formula; symmetry; functional; lattice constant a [Å]; unit-cell edge length c [Å]; crystal density [g/cm3]; nearest-neighbor distance averaged over all atoms [Å]
Cd2SnTe3; I4/mmm; DFT (PBE); 4.384; 18.54; 6.769; 3.063